Formula	Symmetry	Case	Theory	Computed bandgap [eV]
monoclinic ordered AlP<sub>0.5</sub>Sb<sub>0.5</sub>	Cm	-	HISS	1.65
SnGe6Si	P3m1	at 1 GPa	GFN1-xTB (tight binding)	0.00
Y2Au2Te	P-6m2	-	hybrid DFT (HSE06)	0.00
orthorhombic Cs<sub>2</sub>ZnSi	Cmcm	-	hybrid DFT (HSE06)	0.97